Simulation summary

Co in Fm-3m, H-O interstitial pair, supercell of 108 sites, d(H–O) = 4.31 Å, no host neighbors in common, CN(H–Co) = 6, CN(O–Co) = 6 by r2SCAN -> atomic magnetic moment of hydrogen 0.02 μB, atomic magnetic moment of oxygen 0.17 μB